{"formula": "tetragonal IrO2", "sg": "P4_2/mnm", "case": "phosphorus trapped by the iridium vacancy, P coordinated by 6 O, vacancy formation energy included, P referenced to P2 gas and removed Ir to elemental Ir", "xc": "RPBE on rescaled r2SCAN geometries", "remark": "not checked against measurements", "solution energy without ZPE correction [eV]": -2.05, "ΔE_sol (with r2SCAN ZPE correction) [eV]": -2.00}
{"formula": "HfB2", "sg": "P6/mmm", "case": "N trapped at a vacancy of Hf, N next to 2 B, including the vacancy's formation, N taken from N2 gas, removed Hf referred to the pure element", "xc": "RPBE on rescaled r2SCAN geometries", "remark": "not checked against measurements", "solution energy without ZPE correction [eV]": 7.26, "ΔE_sol (with r2SCAN ZPE correction) [eV]": 7.28}
{"formula": "bare Co(0001)", "case": "surface Co atom (bonded to 9 Co, and to Cl and Al of the adsorbate; level with the adsorbate-free surface's top heavy atom) beside intact adsorbed AlMe2Cl, coverage 1.19 per nm²", "xc": "r2SCAN+rVV10", "remark": "partly dissociated, with a bond stretched by over 18%; at best metastable, as a reacted form is lower", "minimum Co–Co bond length [Å]": 2.40, "longest Co–Co bond length [Å]": 2.55, "surface–adsorbate Co–Cl bond length [Å]": 2.46, "surface–adsorbate Co–Al bond length [Å]": 2.48}
{"formula": "gaseous AlMe2(OH)", "case": "name: hydroxodimethylaluminium", "xc": "G0W0@ωB97X-D3(BJ)//ωB97X-D3(BJ)", "binding energy of occupied level 1, counted from the highest, with levels of like energy grouped [eV]": 10.2}
{"formula": "Si2Cl6* → SiCl2SiCl3* + Cl* step on Ni/Si-terminated NiSi(111) carrying 0.6 preadsorbed 1,4-diisopropyl-1,4-diazabutadiene (iPr-dad) ligands per nm²", "case": "1.54 nm² cell, iPr-dad: 1,4-diisopropyl-1,4-diazabutadiene", "xc": "RPBE//rev-vdW-DF2", "remark": "the reactant is unbound in this method, so this means little", "activation barrier relative to the adsorbed reactant [eV]": 1.04}
{"formula": "amorphous InGaZnO4 (cooled at 3 K/ps)", "case": "O atom (neighbours Zn at 2.13 Å (which has 4 O), In at 2.16 Å (5 O), In at 2.16 Å (4 O), In at 2.28 Å (5 O); 2.83 Å from the defect) at an O vacancy (charge +2; the missing O was bonded to 3 In; nearest metals In at 2.2 Å, In at 2.3 Å, In at 2.4 Å, Zn at 2.8 Å and Ga at 3.4 Å), 1 eV broadening, energy scale calibrated to ZnO's measured peak", "xc": "LAK with a full core hole on r2SCAN geometries", "remark": "such values missed their lab check; a learned potential made the glass; includes a lasting rearrangement of the glass", "O K-edge onset energy (σ = 0.25 Mb) [eV]": 531.60, "normalized first moment of the O K-edge XAS spectrum over 528–548 eV [eV]": 537.95, "O K-edge XANES peak energy (peak 1 of 2) [eV]": 532.9, "photon energy of O K-edge absorption peak 2 of 2 [eV]": 536.1}
{"formula": "monoclinic ZrO2", "sg": "P21/c", "case": "N on O's site next to Ti on Zr's site, charge 0, spin 1/2, on the O site with 3 Zr at a mean 2.09 Å, about C1 symmetry, nucleus: N with 1 Ti at 1.96 Å and 2 Zr at 2.18 to 2.24 Å, part of the defect and with the most spin", "xc": "r2SCAN on HSE06 geometries", "remark": "this charge is never the stable one", "¹⁴N nuclear quadrupole coupling constant [MHz]": 5.91, "site spin magnetisation (Voronoi-cell integration) [electrons]": 0.833}
{"formula": "Na at the coincidence-site-lattice interface Cu(111)/bcc Ta(110)", "case": "area per solute 0.78 nm², surface cell ratio 14:10, relative rotation 10.2°, residual Ta strain 3.1% / -2.7%", "xc": "PBEsol", "remark": "the same calculation in r2SCAN missed its lab check; an idealized interface, with no sites tried inside the Ta; the conductor would break within itself first", "change in ideal work of separation per segregant atom, Rice-Wang thermodynamic model, segregant on the Cu fracture surface (negative if embrittling) [eV]": -2.46}